Task: estimate the PBEsol result for perovskite SrTiO3 with 1 Na for Sr and 1 Nb for Ti in 8 formula units (one quasi-random cell, stress-free, space group Cm, pseudocubic axes a ≤ b ≤ c) (remark: the same calculation in r2SCAN+rVV10 missed its lab check; the cell is polar, so this may be a frozen ferroelectric's response; omits the quantum motion that keeps real SrTiO3 non-polar).
Answer: soft-mode frequency along the a axis 129 cm-1, b-axis soft-mode frequency 32 cm-1, ω$_{soft}$ (E ∥ c) 32 cm-1, relative contribution of the soft mode to the lattice dielectric constant along a 0.17, b-axis soft-mode contribution normalized to the b-axis ionic dielectric constant 0.15 and relative weight of the soft mode in the phonon part of the permittivity (E ∥ c) 0.15